DFT results

Formula & System & Theory & Remark & Result \\
\hline
Cl on O's site in amorphous InGaZnO4 of low density (4.75 g/cm³) & - & HSE06 (relaxed in HSE06) & a learned potential made the glass; not checked against measurements; the sites that gave a value needn't be typical & standard deviation over sites of the reaction energy of filling the O vacancy (from ½Cl2, charge 0 when empty and +1 when filled, Fermi level at the conduction band minimum) 0.39 eV; standard deviation over sites of the reaction energy of filling the O vacancy (from ½Cl2, charge +2 when empty and +1 when filled, Fermi level at the conduction band minimum) 0.84 eV \\
α-cristobalite SiO2(101) with 4.9 single silanols per nm² & reaction O-SiMe3* + SiH2Cl2 → O-SiH2Cl* + SiMe3Cl (inhibitor's displacement; following O-H* + SiMe3(NMe2) → O-SiMe3* + HNMe2; the grafted Si is bonded to one O of the surface), 1.63 nm² cell & RPBE//r2SCAN+rVV10 & not checked against measurements & adsorption energy before reaction (negative if bound) 0.23 eV; reaction energy (from the separated reactants to the separated products, at the best site found) -0.18 eV \\
O2(ads) → 2 O(ads) on Cu(111) & - & rev-vdW-DF2 & this method missed its lab check & activation barrier from the adsorbed reactant 0.09 eV; energy of the transition state relative to the gas-phase reactant -0.90 eV \\
O_Ru defect 4.6 Å below the Ru(10-10) surface & O does not stay on-site when relaxed & rev-vdW-DF2 & this method missed its lab check on pure metals & substitution energy (O taken from gaseous H2O minus H2, Ru returned to solid Ru) 3.71 eV \\